Simulation summary

Within harmonic transition-state theory on rev-vdW-DF2, CH₃C(ads) → CH₂C(ads) + H(ads) on Al-terminated NiAl(100) (remark: this method missed its lab check on barriers) is found to have a log10 of the forward rate constant in s⁻¹ (200 °C) of -0.2, a log10 of the forward rate constant in s⁻¹ (300 °C) of 2.0, a log10 of the forward rate constant in s⁻¹ (400 °C) of 3.5 and a log10 of the backward rate constant in s⁻¹ (300 °C, per site at unit coverages) of 1.9.